DFT results

According to rMS-RPBEl, Sc2AsSb (P63/mmc) (remark: doubtful) has a density of states within about 0.4 eV of the Fermi level of 0.226 states/eV per atom.